crystal	space group	system	functional	result
(11-20) MoSi3C4 surface	#156	film thickness 4.6 Å	DFT (PBEsol)	density of states within about 0.2 eV of the Fermi energy 0.289 states/eV per atom
MgZn5O6	P3m1	N substituting for O (site 3 of 6), 16.7% N	HSE06 hybrid DFT	calculated largest eigenvalue gap in the neighborhood of the Fermi level 0.298 eV; calculated gap between the highest occupied and lowest unoccupied levels 0.000 eV; net spin magnetic moment per cell 0.995 μ_B; largest atomic spin magnetic moment 0.694 μ_B